Simulation summary

DFT (r2SCAN) run on (310)-oriented SrMn7O12 surface (Im-3) finished: E_surf = 1.43 J/m^2
PBEsol+DMFT at 600 K run on Bi2NiMnO6 (P21/c) finished: magnetic-ion PDOS normalized to the total DOS at the poorer DMFT gap edge (0 when the gap is absent or determined by a wide band) = 40 %